Calculated properties

Pb3Zn2S2Te3 (space group Cm)
functional: r²SCAN
electron effective mass m*: 0.57 mₑ

ZnPb4SeTe4 (space group Imm2)
functional: r²SCAN
electron effective mass m*: 0.57 mₑ